DFT results

the gas-phase reaction WF5(NMe2) → WF5 + NMe2 was studied in ωB97M(2)//PBE0-D3(BJ) (remark: not checked against measurements), where its bond dissociation energy at 298 K (as an enthalpy) equals 313.8 kJ/mol.
Within r2SCAN-D4//PBE0-D3(BJ), the gas-phase reaction Zr(NHiPr)(NMe2)3 → Zr(NMe2)3 + NHiPr (remark: not checked against measurements) is found to have a bond dissociation energy at 298 K (as an enthalpy) of 370.1 kJ/mol.
Within PBE0-D3(BJ), the gas-phase reaction TaEtCl4 → TaCl4 + Et is found to have a bond dissociation energy at 298 K (as an enthalpy) of 207.4 kJ/mol and a ΔS of reaction at T = 298 K and p = 1 bar of 190 J/(mol K).
the gas-phase reaction HfCl2(OiPr)2 → HfCl(OiPr)2 + Cl was studied in PBE0-D3(BJ) (remark: not checked against measurements), where its bond dissociation energy at 298 K (as an enthalpy) equals 512.7 kJ/mol and its ΔS of reaction at T = 298 K and p = 1 bar equals 137 J/(mol K).